Computed values

[DFT-PBEsol] α-cristobalite SiO2(101) with 4.9 single silanols per nm², band of the bend of OH bonded to In (mixed with the torsion of OH bonded to Si; the higher in wavenumber of 2 such; one mode per cell) at the reacting site after the step In-O-H* + HfCl4 → In-O-HfCl3* + HCl (earlier: InMe3 binds at O-H and loses Me as CH4, then H2O replaces the grafted group's Me with OH, releasing CH4 (twice)), 1.6 nm² cell (remark: not checked against measurements; another conformer than in r2SCAN+rVV10; the product may have lower forms; rough, from few k-points): sum of the two in-plane components of the infrared intensity per cell = 180 km/mol